At the RPA@r²SCAN level, ZrNi2Ge (P63/mmc) shows a heat of formation of -0.62 eV/atom.